DFT results

intermetallic Y$_{2}$Au$_{2}$Pb (P4$_{2}$/mnm, no. 136), Sb$_{Pb}$, 1 in 8 / vdW-DF3-opt2 (remark: doubtful: it includes the strain energy of another functional's geometry) / ΔE$_{sub}$: -0.36 eV